MACE-MPA-0 (machine-learned potential) run on ZrTiPd (P4/nmm), +1.6% biaxial strain in (001), no Poisson relaxation finished: strain energy per atom = 6.968 meV atom⁻¹, average in-plane stress (σxx + σyy)/2 (tensile > 0) = 3.752 GPa
HSE06 run on sodium metaaluminate (I-42d) (remark: without LO-TO splitting) finished: ω_max(Γ) = 810 cm-1
HSE06 run on ordered Sc0.6Al0.4N (R-3m) finished: theoretical direct band gap = 2.719 eV
GW (G0W0 from r²SCAN) run on MgCd3SeTe3 (Pmm2) finished: theoretical band-gap energy = 1.9 eV
OFR2 run on SnBi2Se2Te2 (R3m) finished: theoretical band-gap energy = 0.0 eV
PBEsol run on CsZn2BO3Cl2 (R32) finished: volume per atom = 23 Å³ per atom
rMS-RPBEl run on niobium monoxide (Pm-3m) finished: mean density of states in a window of roughly ±0.2 eV centred on EF = 0.349 states/eV per atom
SevenNet-0 (machine-learned potential) run on Hf3Se (Cmcm) (remark: doubtful: it relaxed to a cell whose proportions differ from the given one's by over 8%) finished: min. optical phonon freq. at Γ (imag. as negative) = 47.79 cm-1
DD-RSH-CAM run on YSc2InN4 (I4/mmm), uniaxially strained by +1% along [110] finished: theoretical band-gap energy = 1.7 eV
BLYP run on Hf3Fe2Ni (P4/mmm) finished: volume per atom = 16 Å³ per atom
PBEsol run on HgZn5Te6 (P3m1) finished: elastic modulus C13 = 28.77 GPa, elastic modulus C33 = 92.35 GPa, elastic modulus C44 = 18.43 GPa, Poisson's ratio (Voigt–Reuss–Hill average) = 0.306, isotropic aggregate VP = 3.531 km s⁻¹, S-wave velocity of the polycrystalline material = 1.868 km s⁻¹
HSE06 run on TaNb3As4P4 (P1) finished: volume per atom = 17 Å³ per atom
HSE06 run on AgCu (Pmma) finished: mean density of states in a window of roughly ±0.2 eV centred on EF = 0.227 states/eV per atom, average electron speed at the Fermi level = 12.19 10⁵ m/s
LDA run on Ti2MoIr (Fm-3m) finished: mean density of states in a window of roughly ±0.2 eV centred on EF = 0.790 states/eV per atom, average electron speed at the Fermi level = 4.115 10⁵ m/s
r²SCAN+rVV10 run on Zr3Te2S2Se2 (Cm) finished: volume per atom = 27 Å³ per atom
r²SCAN run on AgCuAl2Se4 (I-42m) finished: direction-averaged hole mass mh (harmonic mean) = 0.417 m_0
HSE06 run on Nb5Zn (P-62m), on the lattice of Zr5Zn (remark: without LO-TO splitting) finished: ω_max(Γ) = 156 cm-1
HSE06 run on barium metaphosphate (P-31m), keeping the RaP2O6 lattice finished: theoretical direct band gap = 6.428 eV
r²SCAN run on La2PdSi3 (Pmm2), +2% isotropic strain within the (001) plane finished: maximum distance from Pd to its first-shell neighbors = 2.432 angstrom, ε⊥ (normal to the (001) plane) = -1.165 %
HSE06 run on MoSi2C3 (P3m1) finished: bulk elastic modulus = 235 GPa
LDA run on V3S2Se4 (P-3m1), keeping the Sn3S2Se4 lattice finished: magnetic moment per atom = 0.4 μ_B/atom
MACE-MPA-0 (machine-learned potential) run on Rb2CuBr3Cl (Amm2) (remark: not the ground state) finished: formation enthalpy = -1.4 eV per atom
PBEsol run on SrCaAuZn (Amm2) finished: bulk elastic modulus = 38 GPa
PBEsol+U run on manganese metasilicate (R-3), +0.8% isotropic strain within the (0001) plane finished: theoretical direct band gap = 3.941 eV